First-principles data

## tetragonal BaMn2AsP (I4mm, tetragonal)
r2SCAN results
bulk modulus B0: 52 GPa

## tetragonal scandium cobalt nickel carbide ScCoNi2C (P4/mmm, tetragonal)
r2SCAN results
bulk modulus B0: 193 GPa